Simulation summary

orthorhombic SnSe (Cmcm, no. 63)
functional: rVV10
longest Se–neighbour distance in the first coordination sphere: 3.071 angstrom

monoclinic Cd$_{4}$SSe$_{2}$Te (Pm, no. 6), under biaxial strain of +1% in the (001) plane
functional: DFT-r2SCAN
longest Se–neighbour distance in the first coordination sphere: 2.695 angstrom
perpendicular strain ε$_{⊥}$ along the (001) normal: -1.092 %

monoclinic CdMnSe$_{2}$ (C2/m, no. 12), under biaxial strain of -1% in the (010) plane
functional: DFT-PBEsol
longest Se–neighbour distance in the first coordination sphere: 2.822 angstrom
perpendicular strain ε$_{⊥}$ along the (010) normal: 1.078 %

ordered GeS$_{0.25}$Se$_{0.25}$Te$_{0.5}$ (Pm), (010) plane strained biaxially by -0.5%
functional: DFT-PBEsol
longest Se–neighbour distance in the first coordination sphere: 3.121 angstrom

Cu2SeSO8 (Amm2), -3% biaxial strain in the (001) plane
functional: DFT-PBEsol
longest Se–neighbour distance in the first coordination sphere: 1.694 angstrom
perpendicular strain ε$_{⊥}$ along the (001) normal: 2.761 %

monoclinic In$_{2}$Al$_{2}$S$_{3}$Se (Pm, no. 6), under biaxial strain of +1.5% in the (010) plane
functional: DFT-PBEsol
longest Se–neighbour distance in the first coordination sphere: 2.677 angstrom
perpendicular strain ε$_{⊥}$ along the (010) normal: -0.556 %

SnPb3Se4 (Cmmm), +0.75% biaxial strain in the (001) plane
functional: DFT-PBE
longest Se–neighbour distance in the first coordination sphere: 3.139 angstrom
perpendicular strain ε$_{⊥}$ along the (001) normal: -0.594 %

orthorhombic TaW$_{3}$Se$_{8}$ (Pmm2, no. 25), under biaxial strain of +1.5% in the (010) plane
functional: PBE+D3(BJ)
longest Se–neighbour distance in the first coordination sphere: 2.588 angstrom
perpendicular strain ε$_{⊥}$ along the (010) normal: -0.496 %

orthorhombic CsAuSe (Cmcm, no. 63), uniaxially strained by +1.2% along [100]
functional: DFT-PBE
longest Se–neighbour distance in the first coordination sphere: 2.452 angstrom
mean ε$_{trans}$: -0.100 %

Ge6SSe2Te3 (C2/m), at 6 GPa
functional: DFT-PBE
longest Se–neighbour distance in the first coordination sphere: 2.765 angstrom
volumetric strain: -8.801 %

monoclinic HfZrS$_{2}$Se$_{2}$ (Cm, no. 8), uniaxially strained by +1.5% along [001]
functional: PBE+D3(BJ)
longest Se–neighbour distance in the first coordination sphere: 2.707 angstrom
mean ε$_{trans}$: -0.265 %

monoclinic ZnCdIn$_{4}$Se$_{8}$ (C2, no. 5), uniaxially strained by -0.5% along [001]
functional: DFT-r2SCAN
longest Se–neighbour distance in the first coordination sphere: 2.652 angstrom
mean ε$_{trans}$: 0.120 %